formula, symmetry, case, functional, remark, result
anatase-phase TiO2 in which 1 La and 1 P replace Ti atoms in a cell of 16 formula units, -, "relaxed to zero stress, lowest-energy configuration sampled, SG P1, axes as in ideal anatase, a ≤ b", r2SCAN+rVV10, "not checked against measurements; the cell is polar, so this may be a frozen ferroelectric's response; includes local shifts around the defects", ionic polarization P_ion (nominal charges) 7.2 μC/cm2
a-In–Ga–Zn–O with cation ratio In:Ga:Zn = 1:3:6, -, "O atom (of a hydroxyl; neighbours Zn at 1.96 Å (which has 3 O), In at 2.12 Å (6 O); H at 0.984 Å; 0.98 Å from the defect) at interstitial H (charge -1; as a hydroxyl; nearest metals Zn at 2.3 Å, Zn at 2.3 Å, Zn at 2.6 Å, Zn at 2.7 Å and In at 2.8 Å)", LAK on r2SCAN geometries, "such values missed their lab check; a learned potential made the glass; metals trap two of the electrons, and in HSE06 such forms are almost never as stable as charge +1; the sign means little, as η is near 1", ¹⁷O NMR quadrupolar coupling parameter C_Q 5.29 MHz; quadrupolar asymmetry 0.99
a-In–Ga–Zn–O with cation ratio In:Ga:Zn = 1:1:4, -, "O atom (bonded to 2 Ga and 2 Zn; 2.60 Å from the defect) at an O vacancy with one H 3.8 Å away (charge -1; as H on metal; the missing O was bonded to 1 In, 1 Ga and 2 Zn; the metals nearest to the vacant site are Zn at 1.6 Å, In at 1.6 Å, Zn at 2.1 Å, Zn at 2.4 Å and Ga at 2.9 Å)", LAK on r2SCAN geometries, "such values missed their lab check; a learned potential made the glass; it may ionize in a larger cell; metals trap two of the electrons, and in HSE06 such forms are almost never as stable as charge +1", ¹⁷O NMR quadrupolar coupling parameter C_Q 3.25 MHz
single Pb atom adsorbed on monolayer MoSe2, -, -, rev-vdW-DF2, the same calculation in r2SCAN+rVV10 missed its lab check on metal adatoms, "E_ads (vs. isolated atom, negative = bound) -1.080 eV"
perovskite BaZrO3 with 2 La substituting for Ba and 1 Ba vacancy per 8 formula units, -, "minimum-energy configuration among those sampled, fully optimized, Pm symmetry, a ≤ b ≤ c in pseudocubic notation, monodomain, clamped-cell response at 0 K", r2SCAN+rVV10 with PBEsol's Born charges and ε∞, "this method missed its lab check; a very soft mode makes the permittivity uncertain along one axis; the cell is polar, so this may be a frozen ferroelectric's response", ⟨εs⟩ 44.5; static k-value in the a direction 35.7; static εr along b 61.1; static permittivity εc 36.7
amorphous oxide of In and Zn in the atomic ratio 1:1, -, "In atom (bonded to 5 O; 2.76 Å from the defect) at interstitial H (charge +1; as a hydroxyl; nearest metals Zn at 2.3 Å, Zn at 2.3 Å, Zn at 2.6 Å, In at 2.6 Å and In at 2.8 Å)", r2SCAN, "not checked against measurements; a learned potential made the glass; without the cell's charged background, about 0.2 eV higher per unit of positive charge; with the core hole its sign may differ", initial-state In 1s core-level binding energy shift relative to the In average in the defect-free film 0.26 eV; initial-state ΔBE(In 1s) vs. the same atom without the defect 0.26 eV
free-standing rutile (P42/mnm) GeO2(110) slab with 6 cation layers, -, "surface cell: 2 × 1, adsorbates: none", r2SCAN+rVV10, not checked against measurements; the k-mesh can miss a band edge, mean ionization potential (IP) of the top and bottom surfaces 8.20 eV; mean of the top- and bottom-surface EAs 6.05 eV; calculated band gap Eg (counting any surface states) 2.15 eV
cyclo[C(CH3)CH2CH2CH2CH] in the adsorbed state on the (210) facet of HfSi terminated by silicon (Miller indices for b < c < a), -, -, r2SCAN+rVV10//rev-vdW-DF2, the same calculation in rev-vdW-DF2 missed its lab check on binding energies, "harmonic-oscillator adsorption free energy at 10 Pa, 200 °C 0.29 eV; harmonic-oscillator adsorption free energy at 10 Pa, 300 °C 0.54 eV; harmonic-oscillator adsorption free energy at 10 Pa, 400 °C 0.80 eV"
MgZnO2 (Pmc2₁) with 6.25% Ga substitution for Mg (1.3×10²¹ cm⁻³), -, "atomically ordered alloy, neutral dopants on a regular lattice, r2SCAN cell of the dopant-free crystal, SOC off", LAK on r2SCAN geometries, not checked against measurements, doping-induced valence band edge shift (aligned at the host cores) -0.042 eV; retained spectral weight at the valence band maximum (VBM) 97 %; Ga character of the VBM 0.2 %; doping-induced conduction band edge shift (aligned at the host cores) -0.159 eV; CBM spectral weight 97 %; fraction of the conduction band edge state on gallium 4.0 %
"fluorinated bixbyite Y2O3(111), with 3.1 bridging F per nm², after adsorbing 0.5 HF per nm²", -, "reaction HF(g) → HF(surface, split or whole), 1.94 nm² cell", r2SCAN+rVV10, not checked against measurements, mean reaction energy between zero coverage and this coverage -2.48 eV
NbB2, P6/mmm, Mg migration by the interstitial mechanism, optB86b-vdW on r2SCAN geometries, not checked against measurements, "in-plane migration barrier, (001) plane 2.55 eV; barrier to long-range 3D migration 2.84 eV; dissolution energy of Mg at the rate-limiting saddle point (reference: bulk magnesium) 11.97 eV; true interstitial energy above the ground-state configuration on a host lattice site 2.39 eV; direct interstitial hopping barrier (no intermediate substitutional configuration) 0.17 eV"
gaseous Al(C5Me5)Me2, -, name: dimethyl(pentamethylcyclopentadienyl)aluminium, binary-encounter-Bethe (BEB) theory on G0W0 levels//ωB97X-D3(BJ), not checked against measurements, energy of the electron-impact ionisation cross-section maximum 69 eV